AlRbPBr (space group Cc, No. 9) by PBEsol -> electron effective mass m* 0.29 m_e
CrFeB4 (space group P-6m2), +1% uniaxial strain along [1-100] by PBEsol -> near-Fermi-level density of states (DOS, window half-width ≈ 0.2 eV) 0.478 states/eV per atom, E(ε) − E(0) 0.739 meV per atom, σ_uniaxial (tensile > 0) 3.126 GPa
AlY3N4 (space group P-43m, No. 215) by PET-MAD-S 1.6 (machine-learned potential) -> volume per atom 16.0 Å^3/atom
MoReSe3Te (space group P3m1), at 6 GPa by r²SCAN+rVV10 -> magnetic moment per atom 0.15 μB/atom
D022 Al3V, +3.6% equibiaxial strain in (001) by r²SCAN+rVV10 -> volume per atom 15.2 Å^3/atom
Co9FeMn2 (space group P4/mmm, No. 123) by WC -> calculated electronic band gap 0.00 eV
SnGeSi4N8 (space group Pm, No. 6) by PBE+D3 -> orientationally averaged effective hole mass (harmonic average) 1.387 m_e
Au2AgPt (space group P2/m, No. 10) by rSCAN (remark: doubtful: it includes the strain energy of another functional's geometry) -> formation energy from the elements -0.01 eV/atom
WCS (space group C2/m, No. 12), at p = 7.5 GPa by rev-vdW-DF2 -> calculated electronic band gap 0.00 eV
ReSn3S8 (space group P-6m2, No. 187) by r2SCAN -> near-Fermi-level density of states (DOS, window half-width ≈ 0.4 eV) 0.158 states/eV per atom
InSbSTe2 (space group R3m, No. 160) by LDA -> frequency of the lowest Γ-point optical mode (negative values denote imaginary frequencies) 56.65 1/cm
MnTe (space group P6_3/mmc, No. 194) by HSE06 -> largest local magnetic moment (spin contribution) 3.909 Bohr magnetons; vs measured: MnTe (NiAs type, P63/mmc): ordered moment 5 μB (for Mn)
Ga4Sb3P (space group P-43m, No. 215) by PW91 (remark: doubtful) -> near-Fermi-level density of states (DOS, window half-width ≈ 0.2 eV) 0.019 states/eV per atom
MoNbO5 (space group I4mm, No. 107) by PBE -> calculated electronic band gap 0.00 eV
Zn3MgCa2O6 (space group R3, No. 146) by SevenNet-0 (machine-learned potential) -> volume per atom 14.0 Å^3/atom
Ag2Y (space group I4/mmm, No. 139) by SevenNet-0 (machine-learned potential) -> volume per atom 21.9 Å^3/atom
KSbSe2 (space group P2/c, No. 13), (100) plane strained biaxially by -4.5%, remaining dimensions unchanged by PET-MAD-S 1.6 (machine-learned potential) -> frequency of the lowest Γ-point optical mode (negative values denote imaginary frequencies) 20.24 1/cm
HfSi2 (space group Fm-3m, No. 225) by r2SCAN -> near-Fermi-level density of states (DOS, window half-width ≈ 0.2 eV) 0.739 states/eV per atom, mean Fermi velocity ⟨vF⟩ 5.457 10⁵ m/s, total energy with respect to the Cmcm structure 851.9 meV per atom
ZnHgBa2O4 (space group P4/mmm, No. 123), -2% equibiaxial strain in (001) by MACE-MPA-0 (machine-learned potential) -> volume per atom 18.9 Å^3/atom
Sn2Mg2STe3 (space group Pmmm, No. 47) by PET-MAD-S 1.6 (machine-learned potential) -> VRH shear modulus G 29.34 GPa, Young's modulus (Voigt–Reuss–Hill average) 72.89 GPa
PtTiS2Se2 (space group P3m1, No. 156), using the SnPtS2Se2 cell parameters by PBE (remark: doubtful) -> near-Fermi-level density of states (DOS, window half-width ≈ 0.2 eV) 0.331 states/eV per atom
ZnCl2 (space group R-3m, No. 166) by HSE06 -> calculated lowest direct band-gap energy E_dir 5.585 eV
rock-salt LaN (space group Fm-3m) by PBE -> a 5.311 angstrom, density 6.779 g/cm^3, average nearest-neighbor distance ⟨dNN⟩ 2.656 angstrom; vs measured: a = 5.28 Å (rock-salt), density 6.813 g/cm³ (X-ray)
Cu3Pt (space group C2/m, No. 12), -2.25% equibiaxial strain in (100) by MACE-MPA-0 (machine-learned potential) -> E(ε) − E(0) 13.53 meV per atom, average in-plane stress (σxx + σyy)/2 (tensile > 0) -7.846 GPa
C, 2D slab, biaxial strain ε∥ = -1% by GFN1-xTB (tight binding) -> E(ε) − E(0) 8.083 meV per atom, average in-plane stress (tensile positive) -5.077 N/m
CsAuTe (space group Pmma), -1.2% biaxial strain in the (001) plane by PET-OMat-S+D3(BJ) (machine-learned potential) -> E(ε) − E(0) 0.550 meV per atom, average in-plane stress (σxx + σyy)/2 (tensile > 0) -0.191 GPa
PtSnS4 (space group P-3m1, No. 164) by LDA -> calculated electronic band gap 0.42 eV
tetrataenite (NiFe), at p = 1.5 GPa by WC -> near-Fermi-level density of states (DOS, window half-width ≈ 0.2 eV) 0.624 states/eV per atom, mean Fermi velocity ⟨vF⟩ 4.646 10⁵ m/s, spin polarisation near the Fermi level -47.94 %, largest local magnetic moment (spin contribution) 2.679 Bohr magnetons; vs measured: Fe0.5Ni0.5 (alloy, Fm-3m) at ambient pressure: ordered moment 2.6 μB (for Fe, neutron diffraction and magnetometry)
In6AlSb7 (space group R3) by PBE -> calculated electronic band gap 0.00 eV
VNb2Mo3S12, 2D slab, biaxial strain ε∥ = -1.5% by GFN1-xTB (tight binding) -> calculated electronic band gap 0.00 eV
Al2Nb3Ti3C4 (space group P-3m1, No. 164), -1.5% equibiaxial strain in (10-10) by PBE -> unit-cell edge length c 18.64 angstrom, density 5.642 g/cm^3, average nearest-neighbor distance ⟨dNN⟩ 2.249 angstrom, shortest Nb–X distance (X in the first shell) 2.152 angstrom, longest Nb bond length in the first coordination shell 2.232 angstrom, strain along the (10-10) plane normal 0.770 %
TaPb2LaO6 (space group Pmm2, No. 25) by PBEsol (remark: without LO-TO splitting) -> highest optical phonon frequency at Γ 825 1/cm